a-Si3N4 slab terminated by NH2 (4.3 nm⁻²) and NH (4.3 nm⁻²), reaction C2F3O2* + H2 → CF3COOH + H* at a full inhibitor layer of CF3COOH (bound by CF3COOH + NH2* → C2O2F3* + NH3; 3.4 per nm²), A = 1.16 nm² per cell
functional: HSE06-D3(BJ)//r2SCAN+rVV10
remark: r2SCAN+rVV10 missed its lab check on layers' densities and losses; its edge-sharing tetrahedra may be unusually reactive; one patch of a glass that a learned potential made; the slab has a lower form
activation barrier (from the adsorbed state): 2.00 eV
transition-state energy (relative to the separated reactants): 1.88 eV
reaction energy (from the separated reactants to the adsorbed products): 0.11 eV
reaction energy (from the separated reactants to the separated products): 0.94 eV
desorption energy of the gaseous product: 0.84 eV

amorphous HfO2 surface bearing 6.7 OH groups per nm², reaction O-H* + hexyne → O-(hexyne·H)* (hexyne = 3-hexyne), A = 1.19 nm² per cell
functional: HSE06-D3(BJ)//r2SCAN+rVV10
remark: r2SCAN+rVV10 missed its lab check on barriers; a lower path may exist; one patch of a glass that a learned potential made
activation barrier (from the adsorbed state): 1.89 eV
transition-state energy (relative to the separated reactants): 0.84 eV

silicon (100)-(2×1) with a single hydrogen on each dimer atom, etch step H2O2(g) → H2O (near the surface, with no covalent bond to it) + O (on a further Si and a further Si), with the surface's Si-Si parted (the first reaction of H2O2 near the Si-Ge back bond of (*Ge)2(*GeH)SiH; Ge in place of three of the site's Si neighbours), surface area of 1.18 nm² per cell
functional: HSE06-D3(BJ)//r2SCAN+rVV10
remark: r2SCAN+rVV10 missed its lab check on barriers; another bond may react more easily
activation barrier (from the adsorbed state): 1.15 eV
transition-state energy (relative to the separated reactants): 0.89 eV
reverse barrier: 5.65 eV
overall barrier (largest rise from any state to a later one): 1.15 eV

α-Al2O3(0001) slab with a fluorinated surface holding 15.3 F per nm², ligand transfer F* + BBr3 → Br* + BFBr2, which hands Br to a top Al atom (originally bonded to 3 O and 3 F), surface area of 1.37 nm² per cell
functional: ωB97M-V//r2SCAN+rVV10
remark: r2SCAN+rVV10 missed its lab check on barriers; a surface atom is also pulled from its site
activation barrier (from the adsorbed state): 2.66 eV
transition-state energy (relative to the separated reactants): 2.29 eV
reverse barrier (from the adsorbed products): 0.74 eV
overall barrier (largest rise from any state to a later one, desorption included): 2.66 eV

α-cristobalite SiO2(101) with 2.4 OSiMe3 and 2.4 OH per nm², etch step (*O)Si(CH3)3 + SF4(g) → (*O)SiF(CH3)2 + CH3(SF3)(g) (SF4 replacing CH3), 1.63 nm² cell
functional: RPBE//r2SCAN+rVV10
remark: r2SCAN+rVV10 missed its lab check on barriers; a lower path may exist
activation barrier (from the adsorbed state): 2.11 eV
transition-state energy (relative to the separated reactants): 2.62 eV
reverse barrier (from the adsorbed products): 4.25 eV
overall barrier (largest rise from any state to a later one, desorption included): 2.62 eV

hydrogen-passivated (2×1) reconstruction of the silicon (001) surface, outside the reaction site, reaction SiH3Cl(g) → SiH3* + Cl* (dissociative adsorption; SiH3 goes to the Ge atom and Cl to the Si atom) at the two atoms of one dimer (bare Si and bare Ge), A = 2.36 nm² per surface cell
functional: RPBE//r2SCAN+rVV10
remark: r2SCAN+rVV10 missed its lab check on barriers
activation barrier (from the adsorbed state): 0.27 eV
transition-state energy (relative to the separated reactants): 0.34 eV
reverse barrier: 1.79 eV
overall barrier (largest rise from any state to a later one): 0.34 eV

TiN (100), bare, reaction triazole → C2H2N3* + H* (by N-H scission, with the H going to the surface's N; triazole = 1,2,4-triazole), A = 1.16 nm² per cell
functional: RPBE//r2SCAN+rVV10
remark: r2SCAN+rVV10 missed its lab check on barriers; its electronic state is in doubt
activation barrier (from the adsorbed state): 0.30 eV

H-terminated Si(001)-(2×1) with one subsurface Sb atom directly below the reaction site, reaction H* + H* → H2(g) (recombinative desorption) at the two atoms of one dimer (Si-H and Si-H), A = 2.36 nm² per surface cell
functional: r2SCAN+rVV10
remark: this method missed its lab check on barriers; its electronic state is in doubt
activation barrier: 2.25 eV
reverse barrier (from the adsorbed products): 1.04 eV